DFT results

Q: What does PBE give for the (001) surface plane of orthorhombic tantalum niobium germanide (Ta2NbGe6) (C222, No. 21) (film thickness 13.6 Å)?
A: The average nearest-neighbor distance is 2.621 Å, the distance between the top and bottom atomic planes of the slab is 11.81 Å and the minimum distance between any two atoms is 2.573 Å.

Q: What does PBE give for trigonal intermetallic AuCuSnBi (P3m1, No. 156) (remark: doubtful)?
A: The ⟨v_F⟩ is 7.753 10⁵ m/s.

Task: estimate the LDA result for zinc-blende CdTe.
Answer: computed width of the largest electronic gap close to E_F 0.418 eV and computed occupied-unoccupied gap 0.418 eV
When it is measured, the band gap is 1.44 eV (β, 300 K).

Task: estimate the r2SCAN+D3(BJ) result for a Sb dopant on a W site in hexagonal tungsten molybdenum sulfide (WMoS4) (P-6m2, No. 187) (1 out of 4).
Answer: lattice parameter along the a axis 3.252 Å, c-axis length 12.21 Å, mean dopant-site bond length (CN = 6) 2.523 Å and ΔV_atom/V_atom 4.032 %

Q: What does PBE give for an As dopant on a Ge site in monoclinic Y2Al2GeSi (C2/m, No. 12) (x_As = 16.7%)?
A: The N(E) within ~0.4 eV of E_F is 0.295 states/eV per atom.

Q: What does PW91 give for the (100) surface plane of monoclinic TaNO (C2/m, No. 12) (film thickness 12.4 Å)?
A: The E_vac − E_VBM is 6.93 eV.

Q: What does PET-MAD-S 1.6 (machine-learned potential) give for the (11-20) surface plane of trigonal indium gallium antimonide (InGaSb2) (P3m1, No. 156) (film thickness 8.9 Å)?
A: The γ_surf is 0.42 J m-2.

Q: What does r2SCAN give for the (111) surface of L12 Cu3Au (Pm-3m) (4.4 Å film)?
A: The WF is 4.81 eV.